| Compound | Space group | Case | Theory | Remark | Quadrupole coupling constant e²qQ/h of ⁷⁵As [MHz] | net unpaired spin inside the atomic Voronoi polyhedron [electrons] |
|---|---|---|---|---|---|---|
| zinc-blende gallium arsenide | F$\bar{4}$3m | Pt substituting for Ga, charge 0, spin 3/2, about Td symmetry, nucleus: As with 4 Ga at 2.45 to 2.46 Å, 6.18 Å from the atom with the most spin, mean of 12 alike | r2SCAN on HSE06 geometries | the ground state is unsure | 5.59 | 0.032 |